At the DFT-r2SCAN level, a (010)-cut slab of lithium iron lead oxide LiFePb<sub>2</sub>O<sub>6</sub> (~8 Å thick, indexed on the ordered crystal's axes) (remark: not the ground state) shows a total magnetic moment per atom of 0.32 μB/atom.
At the DFT-r2SCAN level, intermetallic Fe<sub>5</sub>Co(11-20) (#164) (5.9 Å thick film) shows a total magnetic moment per atom of 2.63 μB/atom.
According to DFT-PBEsol, a (10-10) film of Zr6VGa2 (about 13 Å thick (on the ordered crystal's own axes), with Al for the outermost Ga) (remark: doubtful) has a total magnetic moment per atom of 0.02 μB/atom.
At the HSE06+D3(BJ) level, a two-dimensional crystal of niobium vanadium telluride NbV<sub>3</sub>Te<sub>8</sub> (#166) (2-layer slab) shows a total magnetic moment per atom of 0.50 μB/atom.
At the DFT-r2SCAN level, the (010) surface of MnCoGe (Pnma) (3.7 Å film) shows a total magnetic moment per atom of 1.87 μB/atom.
At the DFT-PBEsol level, K<sub>2</sub>VCl<sub>3</sub>F (#71) (remark: not the ground state) shows a total magnetic moment per atom of 0.43 μB/atom.
According to DFT-HSE06, intermetallic CrAl<sub>2</sub> (#141) has a total magnetic moment per atom of 1.11 μB/atom.
According to DFT-HSE06, the gadolinium yttrium scandium oxide GdY<sub>3</sub>Sc<sub>4</sub>O<sub>12</sub> (#6) has a total magnetic moment per atom of 0.35 μB/atom.
At the PBEsol+SOC level, intermetallic VCoPtPd (#119) (remark: doubtful) shows a total magnetic moment per atom of 0.13 μB/atom.
According to DFT-r2SCAN, intermetallic Co<sub>2</sub>FeIn (#71) has a total magnetic moment per atom of 1.38 μB/atom.
At the DFT-PBEsol level, a (100) film of MnAu3 (about 8 Å thick, with Ag for the outermost Au) shows a total magnetic moment per atom of 1.06 μB/atom.
According to DFT-PBEsol, the (010) face of strontium cerium iridium oxide Sr<sub>2</sub>CeIrO<sub>6</sub> (#14) (5.8 Å thick film) has a total magnetic moment per atom of 0.10 μB/atom.